First-principles data

## Ba1 O6 Sb3 (R-3)
DFT (r2SCAN) results
mass density: 5.78 g/cm3
energy above the lowest-energy combination of other phases: 267 meV atom⁻¹
E_coh per atom: 4.27 eV per atom
DOS at the Fermi level: 0.28 per eV per atom

## Na1 Rb12 (Im-3)
DFT (r2SCAN) results
mass density: 1.48 g/cm3
energy above the lowest-energy combination of other phases: 24 meV atom⁻¹
E_coh per atom: 0.75 eV per atom
DOS at the Fermi level: 0.90 per eV per atom

## LiZr3In4 (I4/mmm)
DFT (PBEsol) results
mass density: 7.40 g/cm3
energy above the lowest-energy combination of other phases: 14 meV atom⁻¹
DOS at the Fermi level: 0.61 per eV per atom

## Fe5 Th1 (P6/mmm)
DFT (r2SCAN) results
mass density: 9.29 g/cm3
energy above the lowest-energy combination of other phases: 18 meV atom⁻¹
E_coh per atom: 4.86 eV per atom
DOS at the Fermi level: 0.70 per eV per atom

## LaZrIr (P4/nmm)
DFT (r2SCAN) results
mass density: 9.40 g/cm3
energy above the lowest-energy combination of other phases: -31 meV atom⁻¹
E_coh per atom: 6.34 eV per atom
DOS at the Fermi level: 1.10 per eV per atom

## Au1 La1 (Pnma)
DFT (r2SCAN) results
mass density: 10.10 g/cm3
energy above the lowest-energy combination of other phases: 5 meV atom⁻¹
E_coh per atom: 4.57 eV per atom
DOS at the Fermi level: 0.72 per eV per atom

## Ag3 La2 Zn1 (Cm)
DFT (r2SCAN) results
mass density: 7.74 g/cm3
energy above the lowest-energy combination of other phases: 1 meV atom⁻¹
E_coh per atom: 3.32 eV per atom
DOS at the Fermi level: 0.78 per eV per atom

## Al1 Nb1 O6 Sr2 (Fm-3m)
DFT (r2SCAN) results
mass density: 5.50 g/cm3
energy above the lowest-energy combination of other phases: -47 meV atom⁻¹
E_coh per atom: 6.36 eV per atom

## B2 Ca3 Pt7 (R-3m)
DFT (r2SCAN) results
mass density: 12.65 g/cm3
energy above the lowest-energy combination of other phases: -39 meV atom⁻¹
E_coh per atom: 5.78 eV per atom
DOS at the Fermi level: 0.19 per eV per atom

## Li4 Ni1 O8 P2 (P21/c)
r2SCAN+U results
mass density: 2.86 g/cm3
energy above the lowest-energy combination of other phases: 36 meV atom⁻¹

## Sr2CuGeSi2 (Fmmm)
r2SCAN+rVV10 results
mass density: 4.47 g/cm3
energy above the lowest-energy combination of other phases: 0 meV atom⁻¹
E_coh per atom: 4.20 eV per atom
DOS at the Fermi level: 0.13 per eV per atom

## In2 Se3 Zr1 (P21/m)
r2SCAN+rVV10 results
mass density: 5.68 g/cm3
energy above the lowest-energy combination of other phases: 38 meV atom⁻¹
E_coh per atom: 4.18 eV per atom

## ScNbRu2 (Fm-3m)
DFT (r2SCAN) results
mass density: 8.87 g/cm3
energy above the lowest-energy combination of other phases: -46 meV atom⁻¹
E_coh per atom: 6.35 eV per atom
DOS at the Fermi level: 0.13 per eV per atom

## Ag2 Ge1 Hg1 S3 Se1 (Cm)
DFT (r2SCAN) results
mass density: 5.77 g/cm3
energy above the lowest-energy combination of other phases: 12 meV atom⁻¹
E_coh per atom: 2.95 eV per atom

## B1 ScAs
DFT (r2SCAN) results
mass density: 4.85 g/cm3
energy above the lowest-energy combination of other phases: -408 meV atom⁻¹
E_coh per atom: 5.04 eV per atom
DOS at the Fermi level: 0.11 per eV per atom
lab value: cohesive energy = 227 kcal/mol (six-coordinate structure)

## elpasolite-type K2NaGaF6 (Fm-3m)
DFT (r2SCAN) results
mass density: 3.42 g/cm3
energy above the lowest-energy combination of other phases: -44 meV atom⁻¹
E_coh per atom: 4.18 eV per atom